Simulation summary

## Ge2SSeTe2 in P3m1, #156, lattice parameters set to Hf2SSeTe2 values
r²SCAN+rVV10 results
near-Fermi-level density of states (DOS, window half-width ≈ 0.2 eV): 0.685 states/eV per atom

## Pt$_3$Co in C2/m
HSE12s results
near-Fermi-level density of states (DOS, window half-width ≈ 0.2 eV): 0.445 states/eV per atom
spin polarization near E$_F$: -40.55 %
highest spin moment of any atom: 2.624 μB
experimental value: Pt3Co (L1_2 ordered, Pm-3m): ordered moment = 1.64 μB (for Co, bulk, chemically ordered, polarized neutron scattering)